Within HSE06 on r²SCAN+rVV10 geometries, the antipolar Pbca phase of ZrO2 with 18.8% Ge substitution on the cation sublattice (zero stress, one Zr26Ge6O64 special quasirandom structure (SQS)) (remark: not checked against measurements) is found to have a calculated E_gap (counting any defect levels) of 4.79 eV. Within r²SCAN+rVV10, tetragonal (P42/nmc) HfO2 with Gd on 12.5% of the cation sites, Ce on 6.25% of the cation sites and compensating vacancies on 3.12% of the O sites (stress-free, one quasi-random Hf26Gd4Ce2O62 cell) (remark: not checked against measurements; the tetragonal cell is distorted, and is tetragonal only on average; 4f levels left out) is found to have a calculated E_gap (counting any defect levels) of 2.05 eV. Gd-doped rocksalt Al0.83Sc0.17N with 16.7% of the cation sites substituted (zero stress, one Al32Sc8Gd8N48 special quasirandom structure (SQS)) was studied in HSE06 on r²SCAN+rVV10 geometries (remark: this method missed its lab check; 4f levels left out), where its calculated E_gap (counting any defect levels) equals 2.13 eV. Within HSE06 on r²SCAN+rVV10 geometries, monoclinic (P21/c) ZrO2 with Sn on 18.8% of the cation sites (stress-free, one quasi-random Zr26Sn6O64 cell) (remark: not checked against measurements) is found to have a calculated E_gap (counting any defect levels) of 5.01 eV. rutile TiO2 ((001) film clamped to the lattice of RuO2, space group P42/mnm) was studied in DD-PBE0 on r²SCAN+rVV10 geometries (remark: not checked against measurements), where its calculated E_gap equals 3.04 eV. tin-doped tetragonal-phase Hf0.5Zr0.5O2 (P42/nmc), doping level 6.25% of cation sites (Hf15Zr15Sn2O64 SQS supercell, one configuration, matched to the polar phase's (001) plane at -2% biaxial strain, own lowest-energy orientation) was studied in HSE06 on r²SCAN+rVV10 geometries (remark: not checked against measurements; the tetragonal cell is distorted, and is tetragonal only on average), where its calculated E_gap (counting any defect levels) equals 5.73 eV. Within HSE06 on r²SCAN+rVV10 geometries, a stack of MoS2, WS2 and WS2 (bottom to top) in AbA CaC BcB stacking (sites lettered from the bottom, anions in capitals, strained to a common lattice) (remark: not checked against measurements) is found to have a calculated E_gap of 1.48 eV. Within HSE06 on r²SCAN+rVV10 geometries, the anatase phase of TiO2 (I41/amd structure, constrained to the CaRuO3 lattice in the (001) film plane) (remark: not checked against measurements) is found to have a calculated E_gap of 3.58 eV. the antipolar Pbca phase of ZrO2 with 6.25% Ge substitution on the cation sublattice (Zr30Ge2O64 SQS supercell, one configuration, matched to the polar phase's (001) plane at 0% biaxial strain, own lowest-energy orientation) was studied in PBEsol (remark: not checked against measurements), where its calculated E_gap (counting any defect levels) equals 3.22 eV. strontium-doped wurtzite Zn0.67Mg0.33O (8.33% of cation sites) (fully relaxed, one Zn28Mg16Sr4O48 SQS, uniform switching through the layered hexagonal (P6_3/mmc) structure) was studied in HSE06 on r²SCAN+rVV10 geometries, where its calculated E_gap (at the transition state) equals 3.26 eV. Within HSE06 on r²SCAN+rVV10 geometries, Ga0.75Sc0.25N in the flat-layer P6_3/mmc-type hexagonal structure (planarity imposed), 25% of cation sites occupied by Al (zero stress, one Ga24Sc12Al12N48 special quasirandom structure (SQS)) (remark: this method missed its lab check) is found to have a calculated E_gap (counting any defect levels) of 3.15 eV. polar orthorhombic (Pca21) HfO2 with Ce on 6.25% of the cation sites ((001) film at -3% biaxial strain, one quasi-random Hf30Ce2O64 cell, uniform polarization reversal with oxygen crossing the cation planes, through Pbcm) was studied in HSE06 on r²SCAN+rVV10 geometries, where its calculated E_gap (at the transition state) equals 3.96 eV.